DFT results

HSE06 on r2SCAN geometries run on amorphous InGaZnO4 of low density (4.75 g/cm³), Ga atom (neighbours O at 1.73, 1.79 and 1.81 Å; nearest metal Ga at 2.96 Å; 2.45 Å from the defect) at an O vacancy (charge +2; the missing O was bonded to 1 In and 1 Ga; nearest metals In at 2.4 Å, Ga at 2.5 Å, In at 3.0 Å, Ga at 3.3 Å and Zn at 3.3 Å) (remark: such values missed their lab check; a learned potential made the glass; includes a lasting rearrangement of the glass) finished: nuclear quadrupole coupling constant C_Q of ⁷¹Ga = 62.6 MHz, EFG asymmetry parameter η = 0.42
HSE06 on r2SCAN geometries run on In-Ga-O in the amorphous phase (In:Ga at. ratio 1:2), Ga atom (bonded to 4 O at 1.84 to 1.88 Å), undefected host, quenched structure no. 1 (remark: such values missed their lab check; a learned potential made the glass) finished: nuclear quadrupole coupling constant C_Q of ⁷¹Ga = -16.7 MHz
HSE06 on r2SCAN geometries run on amorphous 1:3:2 indium-gallium-zinc oxide, Ga atom (bonded to 5 O; 3.91 Å from the defect) at an O vacancy holding two H (charge +2; as one H on metal and a hydroxyl; the missing O was bonded to 2 In, 1 Ga and 1 Zn; nearest metals Ga at 1.7 Å, In at 2.2 Å, Zn at 2.6 Å, In at 2.7 Å and Ga at 3.7 Å) (remark: such values missed their lab check; a learned potential made the glass) finished: nuclear quadrupole coupling constant C_Q of ⁷¹Ga = -13.2 MHz
HSE06 on r2SCAN geometries run on amorphous 3:1:2 indium-gallium-zinc oxide, Ga atom (bonded to 4 O at 1.80 to 1.86 Å), undefected host, quenched structure no. 3 (remark: such values missed their lab check; a learned potential made the glass) finished: nuclear quadrupole coupling constant C_Q of ⁷¹Ga = -11.2 MHz
HSE06 on r2SCAN geometries run on Ga-Zn-O in the amorphous phase (Ga:Zn at. ratio 1:2), Ga atom (bonded to 4 O; to 5 O without the defect; 2.75 Å from the defect) at interstitial H (charge -1; as a hydroxyl; nearest metals Ga at 2.3 Å, Zn at 2.4 Å, Ga at 2.7 Å, Ga at 2.8 Å and Zn at 2.9 Å) (remark: such values missed their lab check; a learned potential made the glass; metals trap two of the electrons, and in HSE06 such forms are almost never as stable as charge +1) finished: nuclear quadrupole coupling constant C_Q of ⁷¹Ga = -23.6 MHz
LAK on r2SCAN geometries run on Ga-Zn-O in the amorphous phase (Ga:Zn at. ratio 5:1), Ga atom (bonded to 4 O; to 5 O without the defect; 3.70 Å from the defect) at interstitial H (charge -1; as a hydroxyl; nearest metals Zn at 2.4 Å, Ga at 2.4 Å, Ga at 2.9 Å, Ga at 3.1 Å and Ga at 3.6 Å) (remark: such values missed their lab check; a learned potential made the glass; metals trap two of the electrons, and in HSE06 such forms are almost never as stable as charge +1; includes a lasting rearrangement of the glass) finished: nuclear quadrupole coupling constant C_Q of ⁷¹Ga = -19.0 MHz
r2SCAN with semicore states run on amorphous 3:1:1 indium-gallium-zinc oxide, Ga atom (bonded to 5 O at 1.85 to 2.06 Å), undefected host, quenched structure no. 3 (remark: such values missed their lab check; a learned potential made the glass) finished: nuclear quadrupole coupling constant C_Q of ⁷¹Ga = 17.3 MHz
HSE06 on r2SCAN geometries run on amorphous 1:2:1 indium-gallium-zinc oxide, Ga atom (bonded to 4 O; 3.25 Å from the defect) at an O vacancy (charge +2; the missing O was bonded to 2 Ga and 1 Zn; nearest metals Zn at 2.1 Å, Ga at 2.7 Å, Ga at 2.9 Å, Ga at 3.3 Å and Ga at 3.3 Å) (remark: such values missed their lab check; a learned potential made the glass; includes a lasting rearrangement of the glass) finished: nuclear quadrupole coupling constant C_Q of ⁷¹Ga = 11.2 MHz
LAK on r2SCAN geometries run on amorphous 1:3:6 indium-gallium-zinc oxide, Ga atom (neighbours O at 1.82, 1.84 and 1.86 Å; H at 1.67 Å; nearest metal Zn at 2.96 Å; 1.67 Å from the defect) at an O vacancy holding one H (charge -1; as H on metal; the missing O was bonded to 1 In, 1 Ga and 2 Zn; nearest metals Ga at 1.9 Å, Zn at 2.0 Å, Zn at 2.3 Å, In at 2.9 Å and Zn at 3.5 Å) (remark: such values missed their lab check; a learned potential made the glass; it may ionize in a larger cell; metals trap two of the electrons, and in HSE06 such forms are almost never as stable as charge +1) finished: nuclear quadrupole coupling constant C_Q of ⁷¹Ga = 23.7 MHz, EFG asymmetry parameter η = 0.11
HSE06 on r2SCAN geometries run on amorphous 2:3:1 indium-gallium-zinc oxide, Ga atom (bonded to 5 O; 3.18 Å from the defect) at an O vacancy holding one H (charge +1; as H on metal; the missing O was bonded to 1 In and 2 Ga; nearest metals Ga at 2.0 Å, In at 2.0 Å, Ga at 2.4 Å, Ga at 3.5 Å and Zn at 3.5 Å) (remark: such values missed their lab check; a learned potential made the glass) finished: nuclear quadrupole coupling constant C_Q of ⁷¹Ga = -21.8 MHz
LAK on r2SCAN geometries run on amorphous In-Ga-Zn oxide (In:Ga:Zn = 2:1:2), Ga atom (bonded to 4 O; to 5 O without the defect; 2.12 Å from the defect) at an O vacancy (charge 0; the missing O was bonded to 1 In and 2 Ga; nearest metals Ga at 1.2 Å, In at 1.9 Å, Ga at 2.1 Å, Ga at 3.3 Å and Zn at 3.4 Å) (remark: such values missed their lab check; a learned potential made the glass; it may ionize in a larger cell; the sign means little, as η is near 1) finished: nuclear quadrupole coupling constant C_Q of ⁷¹Ga = 13.0 MHz
HSE06 on r2SCAN geometries run on Ga-Zn-O in the amorphous phase (Ga:Zn at. ratio 1:1), Ga atom (bonded to 5 O at 1.89 to 2.01 Å), undefected host, quenched structure no. 2 (remark: such values missed their lab check; a learned potential made the glass) finished: nuclear quadrupole coupling constant C_Q of ⁷¹Ga = 23.4 MHz
LAK on r2SCAN geometries run on amorphous form of Ga2O3, Ga atom (bonded to 4 O; to 5 O without the defect; 2.48 Å from the defect) at an O vacancy (charge 0; the missing O was bonded to 3 Ga; nearest metals Ga at 1.5 Å, Ga at 1.6 Å, Ga at 2.5 Å, Ga at 3.3 Å and Ga at 3.3 Å) (remark: such values missed their lab check; a learned potential made the glass; the sign means little, as η is near 1) finished: nuclear quadrupole coupling constant C_Q of ⁷¹Ga = -17.9 MHz
r2SCAN with semicore states run on In-Ga-O in the amorphous phase (In:Ga at. ratio 1:5), Ga atom (bonded to 6 O at 1.91 to 2.20 Å), undefected host, quenched structure no. 2 (remark: such values missed their lab check; a learned potential made the glass) finished: nuclear quadrupole coupling constant C_Q of ⁷¹Ga = 8.9 MHz
DFT-r2SCAN run on amorphous Ga-Zn oxide (Ga:Zn = 2:1), Ga atom (bonded to 4 O; 3.77 Å from the defect) at interstitial H (charge -1; as H on metal; nearest metals Zn at 1.6 Å, Zn at 1.7 Å, Zn at 2.4 Å, Zn at 2.8 Å and Ga at 3.5 Å) (remark: such values missed their lab check; a learned potential made the glass; usually not the lowest form at this charge; includes a lasting rearrangement of the glass) finished: nuclear quadrupole coupling constant C_Q of ⁷¹Ga = 22.2 MHz, EFG asymmetry parameter η = 0.47
r2SCAN with semicore states run on amorphous 4:2:3 indium-gallium-zinc oxide, Ga atom (bonded to 4 O at 1.81 to 1.89 Å), undefected host, quenched structure no. 4 (remark: such values missed their lab check; a learned potential made the glass) finished: nuclear quadrupole coupling constant C_Q of ⁷¹Ga = -21.0 MHz
DFT-r2SCAN run on amorphous 2:1:3 indium-gallium-zinc oxide, Ga atom (bonded to 4 O at 1.82 to 1.85 Å), undefected host, quenched structure no. 1 (remark: such values missed their lab check; a learned potential made the glass) finished: nuclear quadrupole coupling constant C_Q of ⁷¹Ga = 16.9 MHz, EFG asymmetry parameter η = 0.46
LAK on r2SCAN geometries run on amorphous 2:1:1 indium-gallium-zinc oxide, Ga atom (bonded to 4 O; 2.43 Å from the defect) at interstitial H (charge -1; as a hydroxyl; nearest metals Ga at 2.4 Å, In at 2.5 Å, In at 2.6 Å, Zn at 2.7 Å and In at 3.0 Å) (remark: such values missed their lab check; a learned potential made the glass; it may ionize in a larger cell; metals trap two of the electrons, and in HSE06 such forms are almost never as stable as charge +1) finished: nuclear quadrupole coupling constant C_Q of ⁷¹Ga = 13.5 MHz
LAK on r2SCAN geometries run on amorphous 1:1:2 indium-gallium-zinc oxide, Ga atom (bonded to 4 O; 3.25 Å from the defect) at an O vacancy holding one H (charge +1; as H on metal; the missing O was bonded to 1 In, 1 Ga and 1 Zn; nearest metals Ga at 1.6 Å, In at 2.1 Å, Zn at 2.4 Å, Zn at 3.2 Å and Zn at 3.3 Å) (remark: such values missed their lab check; a learned potential made the glass) finished: nuclear quadrupole coupling constant C_Q of ⁷¹Ga = -18.2 MHz
HSE06 on r2SCAN geometries run on amorphous In-Ga-Zn oxide (In:Ga:Zn = 2:2:1), Ga atom (bonded to 4 O at 1.82 to 1.89 Å), defect-free, quenched sample 6 (remark: such values missed their lab check; a learned potential made the glass) finished: nuclear quadrupole coupling constant C_Q of ⁷¹Ga = 13.1 MHz
HSE06 on r2SCAN geometries run on amorphous In-Ga-Zn oxide (In:Ga:Zn = 1:4:1), Ga atom (bonded to 4 O; 3.60 Å from the defect) at an O vacancy holding one H (charge +1; as H on metal; the missing O was bonded to 3 Ga; nearest metals Ga at 1.8 Å, Ga at 2.0 Å, Ga at 2.1 Å, Ga at 2.8 Å and Ga at 3.4 Å) (remark: such values missed their lab check; a learned potential made the glass) finished: nuclear quadrupole coupling constant C_Q of ⁷¹Ga = -17.8 MHz
LAK on r2SCAN geometries run on In-Ga-O in the amorphous phase (In:Ga at. ratio 1:1), Ga atom (bonded to 4 O; 3.72 Å from the defect) at an O vacancy (charge 0; the missing O was bonded to 3 In; nearest metals In at 1.8 Å, In at 2.0 Å, In at 2.0 Å, Ga at 3.2 Å and In at 3.6 Å) (remark: such values missed their lab check; a learned potential made the glass) finished: nuclear quadrupole coupling constant C_Q of ⁷¹Ga = 18.5 MHz
HSE06 on r2SCAN geometries run on amorphous In-Ga-Zn oxide (In:Ga:Zn = 5:1:6), Ga atom (neighbours O at 1.85, 1.94, 2.05 and 2.10 Å; H at 1.59 Å; nearest metal Zn at 3.14 Å; 1.59 Å from the defect) at interstitial H (charge -1; as H on metal; nearest metals Ga at 1.6 Å, Ga at 2.4 Å, Zn at 2.4 Å, Zn at 2.9 Å and In at 3.2 Å) (remark: such values missed their lab check; a learned potential made the glass; usually not the lowest form at this charge) finished: nuclear quadrupole coupling constant C_Q of ⁷¹Ga = -31.9 MHz, EFG asymmetry parameter η = 0.11